{"compound": "O vacancy near the interface of monoclinic HfO2 with its (001) face on amorphous SiO2", "system": "4.8 Å into the amorphous SiO2 from interface 1, at a site bonded to 2 Si", "method": "DFT (r2SCAN)", "remark": "one site in one model; the same calculation in HSE06 missed its lab check", "E(+2/0) − Ev, m-HfO2 [eV]": 0.73}